ωB97X-D3(BJ) gives an intermediate of the gas-phase ligand exchange Ru(MeCp)2 + Al(CH3)3 → Ru(MeCp)(CH3) + Al(MeCp)(CH3)2 (singlet, with both the old and the new bonds) a d(Ru–C) for the bond broken by the reaction of 2.26 Å, a Ru-C Mayer bond order (bond broken by the reaction) of 1.00, a d(Al–C) for the bond broken by the reaction of 2.10 Å, an Al-C Mayer bond order (bond broken by the reaction) of 0.61, a r(Ru–C) for the bond made in the reaction of 2.24 Å and a MBO of the Ru–C bond that forms in the reaction of 0.52.